Calculated properties

Co3Pt2Cu3 (P-4m2)
functional: GGA-PBEsol
a-axis lattice constant: 3.642 Å
lattice constant c: 7.272 Å
mass per unit volume: 13.04 g/cm^3
⟨dNN⟩: 2.556 Å
shortest Pt–neighbor distance in the first coordination shell: 2.542 Å
longest Pt bond length in the first coordination shell: 2.605 Å

MgCdSe2 (P3m1)
functional: GGA-PBE
a-axis lattice constant: 4.315 Å
lattice constant c: 7.001 Å
mass per unit volume: 4.334 g/cm^3
⟨dNN⟩: 2.620 Å

BaSrZr2O6 (P4/mmm), +1.5% equibiaxial strain in (001)
functional: GGA-PBE
a-axis lattice constant: 4.268 Å
lattice constant c: 8.349 Å
mass per unit volume: 5.495 g/cm^3
⟨dNN⟩: 2.280 Å
shortest Sr–neighbor distance in the first coordination shell: 2.947 Å
longest Sr bond length in the first coordination shell: 3.018 Å

hexagonal Mg2Ni
functional: GGA-PBE
a-axis lattice constant: 5.198 Å
lattice constant c: 13.20 Å
mass per unit volume: 3.462 g/cm^3
⟨dNN⟩: 2.645 Å
shortest Mg–neighbor distance in the first coordination shell: 2.651 Å
longest Mg bond length in the first coordination shell: 3.387 Å
experiment: a = 5.216, c = 13.2 Å, density 3.46 g/cm³ (Mg2Ni type)

rutile-type vanadium(II) fluoride
functional: GGA-PBEsol
a-axis lattice constant: 4.733 Å
lattice constant c: 3.249 Å
mass per unit volume: 4.059 g/cm^3
⟨dNN⟩: 2.055 Å
shortest V–neighbor distance in the first coordination shell: 2.055 Å
longest V bond length in the first coordination shell: 2.075 Å
experiment: a = 4.804, c = 3.237 Å (rutile), density 3.96 g/cm³ (tetragonal)

MgCdCl4, sheet, +1% uniaxial strain in its plane, at right angles to a shortest lattice vector
functional: GGA-PBEsol
a-axis lattice constant: 6.410 Å
unit-cell edge length b: 7.530 Å
⟨dNN⟩: 2.529 Å
thickness d from the bottommost to the topmost atom: 2.827 Å
shortest Cd–neighbor distance in the first coordination shell: 2.612 Å
longest Cd bond length in the first coordination shell: 2.636 Å

RuCu2Al3 (Fmm2)
functional: r²SCAN
a-axis lattice constant: 4.659 Å
unit-cell edge length b: 8.350 Å
lattice constant c: 8.392 Å
mass per unit volume: 6.289 g/cm^3
⟨dNN⟩: 2.419 Å

Ga4Te3S (P3m1)
functional: PBE+D3(BJ)
a-axis lattice constant: 3.974 Å
lattice constant c: 16.25 Å
mass per unit volume: 5.184 g/cm^3
⟨dNN⟩: 2.523 Å
shortest Te–neighbor distance in the first coordination shell: 2.648 Å
longest Te bond length in the first coordination shell: 2.654 Å

AgCu2In (F-43m), under an applied pressure of 4 GPa
functional: r²SCAN
a-axis lattice constant: 6.209 Å
mass per unit volume: 9.707 g/cm^3
⟨dNN⟩: 2.688 Å
shortest Cu–neighbor distance in the first coordination shell: 2.688 Å
longest Cu bond length in the first coordination shell: 2.688 Å
relative volume change: -3.145 %

Co4B3 (C2/c), under an applied pressure of 5 GPa
functional: GGA-PBEsol
a-axis lattice constant: 6.215 Å
unit-cell edge length b: 4.819 Å
lattice constant c: 7.513 Å
mass per unit volume: 8.056 g/cm^3
⟨dNN⟩: 1.935 Å
shortest Co–neighbor distance in the first coordination shell: 1.966 Å

HfWN2 (P-6m2)
functional: GGA-PBE
a-axis lattice constant: 2.966 Å
lattice constant c: 5.753 Å
mass per unit volume: 14.79 g/cm^3
⟨dNN⟩: 2.195 Å
shortest W–neighbor distance in the first coordination shell: 2.152 Å
longest W bond length in the first coordination shell: 2.152 Å

AgAu2N (P4/mmm), +1% biaxial strain in the (001) plane
functional: GGA-PBEsol
remark: doubtful
a-axis lattice constant: 4.228 Å
⟨dNN⟩: 2.123 Å
shortest N–neighbor distance in the first coordination shell: 2.114 Å

cubic strontium titanate, under an applied pressure of 12 GPa
functional: GGA-PBE
a-axis lattice constant: 3.861 Å
mass per unit volume: 5.295 g/cm^3
⟨dNN⟩: 2.090 Å
shortest O–neighbor distance in the first coordination shell: 1.930 Å
longest O bond length in the first coordination shell: 1.930 Å
relative volume change: -6.002 %
experiment: SrTiO3 (cubic, Pm-3m) at ambient pressure: a = 3.9 Å; SrTiO3 (isometric, Pm-3m) at ambient pressure: density 5.13 g/cm³ (single crystal)

NbMo3S8 (P-6m2), +3% biaxial strain in the (0001) plane
functional: PBE+D3(BJ)
a-axis lattice constant: 3.280 Å
lattice constant c: 23.78 Å
mass per unit volume: 4.775 g/cm^3
⟨dNN⟩: 2.437 Å
shortest Nb–neighbor distance in the first coordination shell: 2.461 Å
longest Nb bond length in the first coordination shell: 2.461 Å

YFe3 (R-3m), +2% biaxial strain in the (0001) plane
functional: GGA-PBEsol
a-axis lattice constant: 5.081 Å
lattice constant c: 23.50 Å
mass per unit volume: 7.295 g/cm^3
⟨dNN⟩: 2.534 Å
shortest Y–neighbor distance in the first coordination shell: 2.918 Å
longest Y bond length in the first coordination shell: 3.337 Å
experiment: unstrained YFe3 (PuNi3 type, R-3m): a = 5.133, c = 24.6 Å

La2TiRuO6 (P4/mmm)
functional: LDA
a-axis lattice constant: 3.915 Å
lattice constant c: 7.660 Å
mass per unit volume: 7.393 g/cm^3
⟨dNN⟩: 2.076 Å

Na6SnWO8 (P2), +1.2% biaxial strain in the (001) plane
functional: GGA-PBEsol
a-axis lattice constant: 5.516 Å
unit-cell edge length b: 6.680 Å
lattice constant c: 5.769 Å
mass per unit volume: 4.719 g/cm^3
⟨dNN⟩: 2.094 Å
shortest O–neighbor distance in the first coordination shell: 1.845 Å

SnGeSi4 (Imm2), +1.5% equibiaxial strain in (001)
functional: GGA-PBEsol
a-axis lattice constant: 4.052 Å
unit-cell edge length b: 4.058 Å
lattice constant c: 16.77 Å
mass per unit volume: 3.659 g/cm^3
⟨dNN⟩: 2.436 Å
shortest Ge–neighbor distance in the first coordination shell: 2.430 Å

Ru2CuNi (Pmmm), +3% biaxial strain in the (001) plane
functional: GGA-PBEsol
a-axis lattice constant: 2.641 Å
unit-cell edge length b: 3.846 Å
lattice constant c: 4.939 Å
mass per unit volume: 10.74 g/cm^3
⟨dNN⟩: 2.468 Å
shortest Cu–neighbor distance in the first coordination shell: 2.470 Å

Sr2FeCuO6 (Fm-3m), uniaxial strain ∥ [111]: +2.4%
functional: GGA-PBEsol
a-axis lattice constant: 7.641 Å
mass per unit volume: 5.820 g/cm^3
⟨dNN⟩: 2.033 Å
shortest Sr–neighbor distance in the first coordination shell: 2.674 Å
longest Sr bond length in the first coordination shell: 2.741 Å

tetragonal BaTiO3 (P4mm), +1.6% biaxial strain in the (110) plane
functional: r²SCAN
a-axis lattice constant: 3.999 Å
mass per unit volume: 5.841 g/cm^3
⟨dNN⟩: 2.093 Å
relative change in the (110) interplanar spacing: -0.757 %
experiment: unstrained BaTiO3 (P4mm): density 6.017 g/cm³ (theoretical (fully dense) density); unstrained BaTiO3 (tetragonal perovskite, P4mm): a = 3.992, c = 4.036 Å (298 K)

MoSTe (Pm)
functional: rev-vdW-DF2
a-axis lattice constant: 5.766 Å
unit-cell edge length b: 3.346 Å
lattice constant c: 13.54 Å
mass per unit volume: 6.500 g/cm^3
⟨dNN⟩: 2.517 Å
conventional-cell β: 90.01 deg

BaPbZr2O6 (P4/mmm), -1% biaxial strain in the (001) plane
functional: GGA-PBE
a-axis lattice constant: 4.168 Å
lattice constant c: 8.464 Å
mass per unit volume: 7.037 g/cm^3
⟨dNN⟩: 2.263 Å
shortest Pb–neighbor distance in the first coordination shell: 2.947 Å
longest Pb bond length in the first coordination shell: 2.963 Å

BaTaNb2O6 (Amm2)
functional: LDA
a-axis lattice constant: 2.928 Å
unit-cell edge length b: 11.77 Å
lattice constant c: 7.298 Å
mass per unit volume: 7.924 g/cm^3
⟨dNN⟩: 2.053 Å

Ba4VO6 (R-3c)
functional: PBE+U
a-axis lattice constant: 10.31 Å
lattice constant c: 12.64 Å

Ba2SO (P4/mmm)
functional: r²SCAN
a-axis lattice constant: 4.291 Å
lattice constant c: 6.074 Å
mass per unit volume: 4.792 g/cm^3
⟨dNN⟩: 3.034 Å

Sc2InN3 (P-3m1), uniaxial strain ∥ [0001]: -1%
functional: r²SCAN
a-axis lattice constant: 3.238 Å
lattice constant c: 7.742 Å
mass per unit volume: 5.827 g/cm^3
⟨dNN⟩: 2.256 Å
shortest Sc–neighbor distance in the first coordination shell: 2.240 Å
longest Sc bond length in the first coordination shell: 2.268 Å

Pb3SnTe4 (P4/mmm), -1.2% equibiaxial strain in (001)
functional: GGA-PBE
a-axis lattice constant: 4.559 Å
lattice constant c: 13.10 Å
mass per unit volume: 7.629 g/cm^3
⟨dNN⟩: 3.224 Å
shortest Sn–neighbor distance in the first coordination shell: 3.223 Å
longest Sn bond length in the first coordination shell: 3.228 Å

SrCaRu2O6 (Amm2), uniaxial strain ∥ [001]: +1.6%
functional: GGA-PBEsol
a-axis lattice constant: 7.269 Å
unit-cell edge length b: 3.172 Å
lattice constant c: 9.972 Å
mass per unit volume: 6.151 g/cm^3
⟨dNN⟩: 2.070 Å
shortest O–neighbor distance in the first coordination shell: 1.932 Å

ZrTiO4 (zirconium titanate) (P-4m2)
functional: GGA-PBE
a-axis lattice constant: 3.514 Å
lattice constant c: 5.281 Å
mass per unit volume: 5.172 g/cm^3
⟨dNN⟩: 1.989 Å
shortest Ti–neighbor distance in the first coordination shell: 1.960 Å
longest Ti bond length in the first coordination shell: 1.960 Å
experiment: ZrTiO4 (orthorhombic, Pbcn): density 5.15 g/cm³ (theoretical density from unit cell)

Pb3Sn2S4Se (Cm)
functional: GGA-PBE
a-axis lattice constant: 7.336 Å
unit-cell edge length b: 4.232 Å
lattice constant c: 17.49 Å
mass per unit volume: 6.585 g/cm^3
⟨dNN⟩: 2.926 Å
conventional-cell β: 97.90 deg

FeCoSeTe (Pmm2), -0.75% biaxial strain in the (001) plane
functional: rev-vdW-DF2
a-axis lattice constant: 3.687 Å
unit-cell edge length b: 3.695 Å
lattice constant c: 5.694 Å
mass per unit volume: 6.879 g/cm^3
⟨dNN⟩: 2.333 Å
shortest Te–neighbor distance in the first coordination shell: 2.463 Å